Calculated properties

Calculations on C8H12Cl6N6O2Sn (P-1) with r2SCAN+rVV10 yield a conduction-band density-of-states effective mass of 4.6 m_0, an effective density of states for electrons at room temperature of 2.5e+20 cm⁻³, an E_CB2 − E_CB1 of 0.39 eV, a hole effective mass of 6.6 m_0, a mdh* of 7.2 m_0 and an effective density of states in the valence band at room temperature of 4.9e+20 cm⁻³.
Calculations on GaY₆S₅ (C2/m, No. 12) with DFT (r2SCAN) yield an absorption cross section per unit volume of a small sphere in water from 400 to 700 nm of 28 μm²/μm³ and an absorption cross section per unit volume of a small sphere in water from 700 to 1350 nm of 14 μm²/μm³.